Calculated properties

Formula	Space group	Case	Method	Remark	Result	experiment
rhombohedral Sb<sub>2</sub>SeTe<sub>2</sub>	R3m, No. 160	2D sheet, 2-layer stack	PBE+D4	doubtful	electron affinity 4.90 eV	-
VFe	Pm-3m	(110) surface, 6.0 Å film	LDA	-	density of states within about 0.2 eV of the Fermi level 1.058 states/eV per atom; largest spin moment on one atom 0.043 μB	-
NiAs (nickel arsenide)	-	slab model of the (11-20) surface, roughly 7 Å in thickness, outermost Ni sites occupied by Mn	GGA-PBEsol	-	work function 4.28 eV	-
tetragonal ZrO<sub>2</sub> (zirconia)	P4<sub>2</sub>/nmc, No. 137	(100)-oriented surface, 7.2 Å thick	LAK	-	electron affinity 2.14 eV	ZrO2 (phase not stated): electron affinity = 2.4 eV
monoclinic Ba<sub>2</sub>Bi<sub>2</sub>O<sub>2</sub>Se<sub>3</sub>	C2/m, No. 12	(010)-oriented surface, 6.2 Å thick	GGA-PBE	-	work function 3.65 eV	-
A15 Nb<sub>3</sub>Pb	-	neutral lead on the niobium site, supercell size: 32 atoms, chemical potential limit: Pb-rich	r²SCAN	doubtful: it includes the strain energy of another functional's geometry	formation energy 1.08 eV	-
MgGeO2	P21/m	-	GGA-PBE	-	mean electronic relative permittivity 4.562; long-wavelength refractive index (mean over directions) 2.136	-
La3YO6	P3m1	(11-20) surface, 3.8 Å film	r²SCAN+rVV10	-	electron affinity 1.19 eV	-
Na2BrF	P4/mmm	-	revPBE	-	volume 23.0 Å³ per atom	-
rhombohedral ordered InSe<sub>0.5</sub>S<sub>0.5</sub>	R3m, No. 160	-	HSE06@PBE	-	calculated band gap 0.94 eV	-
Ti3C2Ge	P63/mmc	-	LAK	-	density of states within about 0.4 eV of the Fermi level 0.301 states/eV per atom	-
trigonal ordered Sn<sub>1.5</sub>Ge<sub>0.5</sub>C	P3m1, No. 156	boron incorporated on the carbon sublattice (site 1 of 4), 8.33% B-doped	rev-vdW-DF2	-	lattice constant a 3.783 Å; lattice constant c 19.50 Å; mean distance from the doped site to its 4 nearest neighbours 2.286 Å; change in volume per atom 0.297 %	-
fcc cobalt	-	(001)-oriented surface, 8.7 Å thick	vdW-DF-cx	doubtful: it includes the strain energy of another functional's geometry	surface energy 3.32 J/m²	Co (Fm-3m): mean surface energy = 2.282 J/m² (high temperature, near melting point)
HfZrTaSe<sub>6</sub>	-	neutral selenium vacancy (next to 2 Hf and 1 Ta) in a sheet, 27 atoms per supercell, pure elements as reference	r²SCAN	-	formation energy 3.26 eV	-
orthorhombic ordered PtGe<sub>0.5</sub>Si<sub>0.5</sub>	Pmn2<sub>1</sub>, No. 31	(100)-oriented surface, 7.3 Å thick	r²SCAN	-	work function 4.86 eV	-
monoclinic AgAl<sub>3</sub>	C2/m, No. 12	(001)-oriented surface, 14.9 Å thick	GGA-PBE	-	surface energy 0.76 J/m²	-